With LDA+U, we obtain for the (11-20) facet of PbSb2O6-type manganese antimonate (10.4 Å thick layer) a maximum local spin moment of 4.668 Bohr magnetons.

With WC, we obtain for the (100) facet of orthorhombic YPd2Ga (Pnma) (10.9 Å thick layer) (remark: doubtful: it includes the strain energy of another functional's geometry) a surface energy σ of 1.71 J m⁻².

With PET-OMAD-S (machine-learned potential), we obtain for hexagonal Ca2VIr3 (P63/mmc) (remark: without LO-TO splitting) a highest optical phonon frequency at Γ of 281 cm⁻¹.

Calculations on Ti_Nb (site 3 of 3) in tetragonal Nb7Au (P4/mmm) (1/28 substitution) with PBEsol yield a DOS near E_F (about ±0.4 eV) of 0.891 states/eV per atom.

Calculations on the (010) facet of orthorhombic Mg2PtPd3 (Cmmm) (18.2 Å thick layer) with HSE06 yield a calculated E_gap of 0.00 eV.

Calculations on the (100) facet of orthorhombic RbTl2F7 (Cmmm) (6.9 Å thick layer) with HSE06 yield a conduction band minimum below the vacuum level of 5.59 eV.

With r²SCAN+D4, we obtain for Br_S (next to 2 Ba, 3 K and 1 Th) in monoclinic K2BaThS4 (P2/m) (1/16 substitution) (remark: doubtful: the moment doesn't fit the electron count, so bands are partly filled on this k-mesh) a total spin magnetic moment of the cell of 0.667 Bohr magnetons and a maximum local spin moment of 0.057 Bohr magnetons.

With PBEsol, we obtain for Ba2AgCuO4 (P4/mmm) a DOS near E_F (about ±0.4 eV) of 0.309 states/eV per atom, a Voigt–Reuss–Hill shear modulus of 53.78 GPa, a modulus of elasticity (Hill average) of 137.6 GPa, a c11 of 221.5 GPa, a c12 of 88.15 GPa and a c13 of 51.32 GPa.